Simulation summary

| crystal | space group | case | functional | result |
|---|---|---|---|---|
| AgAl3 intermetallic | P4/mmm | neutral aluminum interstitial (Al_i), biaxially strained by -1% in the (001) plane, cell of 32 atoms | RPBE | density of states within about 0.4 eV of the Fermi level 0.306 states/eV per atom |
| Ga2AlAs3 (gallium aluminum arsenide) | Imm2 | (010) facet, 12.1 Å thick layer | PBE+rVV10L | ionization energy 5.1 eV |
| ordered Ge1.5Si1.5N4 | Pm | substitutional aluminum on the germanium site (Al_Ge) (site 3 of 3), dopant: Al, 8.33% | DFT (PBE) | lattice constant a 7.889 Å; lattice constant b 3.013 Å; lattice constant c 7.903 Å; mean distance from the doped site to its 4 nearest neighbours 1.840 Å; change in volume per atom 0.126 % |
| RuGa3 intermetallic | P42/mnm | (100) facet, 6.4 Å thick layer | PET-OMat-S (machine-learned potential) | surface energy 1.7 J/m2 |